DFT results

Calculations on the adsorbate reaction HF* + O* ⟶ OH* + F* on the (0001) surface of ruthenium with r2SCAN+rVV10//rev-vdW-DF2 (remark: the same calculation in rev-vdW-DF2 missed its lab check) yield an activation barrier from the separately adsorbed reactants of 0.14 eV.